DFT results

Task: estimate the r2SCANh result for CoPt15Se16 in Fmmm.
Answer: net magnetic moment 0.03 μB/atom